Computed values

| Compound | Space group | Theory | E_f [eV per atom] |
|---|---|---|---|
| Zr2IrPtSi2 | #31 | PET-OMAD-S (machine-learned potential) | -1.20 |